We ran r2SCAN meta-GGA on Sc3In2Te6 (C2/m) and found that its density is 5.41 g/cm3, its energy above the convex hull of competing phases is 45 meV atom⁻¹, its crystal binding energy relative to isolated atoms is 3.84 eV atom⁻¹ and its density of states at the Fermi energy is 0.29 per eV per atom.
We ran r2SCAN meta-GGA on BeAl$_{2}$S$_{4}$ (I$\bar{4}$2m, tetragonal) and found that its shear modulus μ is 39 GPa and its Young's modulus of elasticity is 96 GPa.
We ran G0W0 with the Bethe-Salpeter equation (from r2SCAN) on Al$_{4}$CO$_{4}$ (Cmc2$_{1}$, orthorhombic) and found that its G0W0-BSE energy of the first direct exciton is 5.82 eV and its computed electron–hole binding energy counted in the optical gap E$_{opt}$ is 0.57 eV.
When B1 LaSb is calculated with the relaxation of a second structure type (r2SCAN), the DFT band gap of the zinc-blende phase is 1.54 eV.